Ta2W2S3Se5 in Pm, Se_i^0 center, 24-atom cell by HSE06+D3(BJ) (remark: doubtful: the cells may differ in a second way, such as a distortion that only some of them made, so their differences needn't come from the stated change) → density of states within about 0.4 eV of the Fermi energy 0.230 states/eV per atom
GeSi7 in R-3m, As substituting for Ge, under +0.8% of biaxial strain in the (0001) plane ({111} on the underlying cubic axes), 14.3% As by GFN1-xTB (tight binding) → density of states within about 0.4 eV of the Fermi energy 0.688 states/eV per atom
PuRu2 in Fd-3m, neutral Ru-on-Pu antisite, 24-atom cell by BEEF-vdW → density of states within about 0.4 eV of the Fermi energy 2.385 states/eV per atom, DOS spin polarization near EF 21.73 %, net spin magnetisation per cell 16.54 μB, largest on-site spin moment 4.857 μB
Sc3CoAl3Sn2 in P31m by HSE06 → density of states within about 0.4 eV of the Fermi energy 0.297 states/eV per atom
Mg2Co2Si in P4/mbm by HSE06 → density of states within about 0.4 eV of the Fermi energy 0.327 states/eV per atom
InAl2B in C2/m by PBEsol → density of states within about 0.4 eV of the Fermi energy 0.292 states/eV per atom
Y3Cu2Ga9 in C2/m, Ge substituting for Ga (6-fold site), 1 in 18 by r2SCAN → density of states within about 0.4 eV of the Fermi energy 0.298 states/eV per atom
MgYAlGe2 in P3m1, Li_Mg center, 11.1% Li by HSE06 → density of states within about 0.4 eV of the Fermi energy 0.112 states/eV per atom
YAu2 in I4/mmm by mBEEF → density of states within about 0.4 eV of the Fermi energy 0.351 states/eV per atom
Ca2Pt3Sb in R-3m by HSE06 → density of states within about 0.4 eV of the Fermi energy 0.351 states/eV per atom
Mo4Cr3 in I4/mmm, Fe_Cr center (8-fold site), 1 in 15 by PBEsol → density of states within about 0.4 eV of the Fermi energy 0.847 states/eV per atom, DOS spin polarization near EF 3.61 %, net spin magnetisation per cell 2.296 μB, largest on-site spin moment 1.962 μB
BaMgAu in P-6m2, K_Ba center, 1 in 8 by r2SCAN → density of states within about 0.4 eV of the Fermi energy 0.688 states/eV per atom